Simulation summary

We ran RPBE//rev-vdW-DF2 on the reaction Ru(dmbd)(CO)3* → Ru(CO)3* + dmbd* on Ru(10-15) precovered with 5.9 O per nm² (1.69 nm² cell, dmbd: 2,3-dimethylbutadiene) (remark: the layer rearranges into a higher form than its reference, and a lower one may exist; the search may have missed a lower arrangement of the layer; a lower path, on which other bonds change too, may exist; the clean surface was searched harder than the layer; DFT didn't follow the whole path; it binds differently on the clean surface) and found that its energy of the transition state less that on the clean surface, both relative to the gas is 1.93 eV.
We ran r2SCAN+rVV10//rev-vdW-DF2 on CH3OH* + F* → CH3O* + HF* on Mo(321) predosed to 10.8 F per nm² (cell cross-section 1.11 nm^2) (remark: the same calculation in rev-vdW-DF2 missed its lab check on clean surfaces' barriers; it binds differently on the clean surface) and found that its energy of the transition state less that on the clean surface, both relative to the gas is 1.14 eV.
When the surface reaction CH3OH* → CH3O* + H* over Ir(211) in the presence of 1.6 adsorbed acac groups per nm² (1.82 nm² cell, acac: acetylacetonate) is calculated with r2SCAN+rVV10//rev-vdW-DF2 (remark: the same calculation in rev-vdW-DF2 missed its lab check on clean surfaces' barriers; the layer has a lower arrangement that the search missed; the barrier may be too high, as the path starts above the reactants' lowest state; the search may have missed a lower arrangement of the layer; the clean surface's cell may differ in width), the energy of the transition state less that on the clean surface, both relative to the gas is 0.18 eV.
We ran r2SCAN+rVV10//rev-vdW-DF2 on the reaction Ni(CH2CHCH2)2* → Ni(CH2CHCH2)(CH2CHCH)* + H* on Ni/Si-terminated NiSi(111) precovered with 2.6 H per nm² (1.16 nm² cell) (remark: the same calculation in rev-vdW-DF2 missed its lab check on clean surfaces' barriers; the layer rearranges into a higher form than its reference, and a lower one may exist; it binds differently on the clean surface) and found that its energy of the transition state less that on the clean surface, both relative to the gas is 0.56 eV.